[DFT-PBEsol] La3Ag in P4/mmm: average volume per atom = 29.8 A^3/atom
[DFT-HSE06] cubic Y₆Al₂C in Fm3̄m, fixed Y₆Al₂O cell: D(E) averaged from about 0.2 eV below to about 0.2 eV above EF = 0.571 states/eV per atom
[DFT-HSE06] cubic Ba₂SnMnO₆ in Fm3̄m (remark: not the ground state): largest local spin magnetic moment μ_spin = 2.764 μ_B
[DFT-r2SCAN] Pb3MoO6 in R-3, on the lattice of Ca3MoO6: computed Eg = 1.31 eV
[DFT-PBEsol] monoclinic Ba₂CuNiO₄ in C2/m, (001) biaxial strain, ε∥ = -3%, ε⊥ = 0: largest local spin magnetic moment μ_spin = 0.478 μ_B, energy difference ΔE with respect to the unstrained lattice = 20.86 meV per atom, mean biaxial stress (tension positive) = -7.772 GPa
[PET-OMat-S (machine-learned potential)] rhombohedral CoRhF₆ in R3̄: B0 = 31 GPa
[MEAM (force field)] orthorhombic Co₄Ni in Immm, under biaxial strain of +2.4% in the (100) plane: wavenumber of the lowest-lying optical phonon at the Brillouin zone centre (negative if imaginary) = 121.8 1/cm
[DFT-PBEsol] Hg4S3Se in P3m1: average volume per atom = 26.4 A^3/atom